DFT results

Within hybrid DFT (HSE06), In on Al's site near the interface of amorphous Al2O3 on amorphous In3GaZn2O8 (0.4 Å into the amorphous In3GaZn2O8 from interface 1, at a site bonded to 5 O) (remark: one site in one model; shallow levels aren't counted) is found to have a stable charge across the gap of amorphous In3GaZn2O8 of 0.00 e.
Within HISS, a regular O atom (as a self-trapping site) near the interface of amorphous HfO2 on amorphous In3GaZn2O8 (4.3 Å into the amorphous In3GaZn2O8 from interface 2, at a site bonded to 3 In) (remark: one site in one model; shallow levels aren't counted) is found to have a stable charge across the gap of amorphous In3GaZn2O8 of 0.00 e.